Simulation summary

DyPt2Ge2 (space group I4/mmm) by r2SCAN meta-GGA -> ħω_p (intraband, unscreened) 5.33 eV, smallest principal Drude plasma energy ħω_p 4.91 eV, lowest plasmon excitation energy 14.87 eV, LSPR quality factor −ε′/ε″ (λ = 633 nm) 0.35, solar absorptance of an opaque sample 41 %, luminous transmittance T_lum for a 10 nm thin film 40 %
intermetallic Ca3Au4Zn2In2 (space group P-3m1) by r2SCAN meta-GGA -> ħω_p (intraband, unscreened) 5.07 eV, smallest principal Drude plasma energy ħω_p 4.06 eV, lowest plasmon excitation energy 8.89 eV, LSPR quality factor −ε′/ε″ (λ = 633 nm) 0.45, solar absorptance of an opaque sample 34 %, luminous transmittance T_lum for a 10 nm thin film 28 %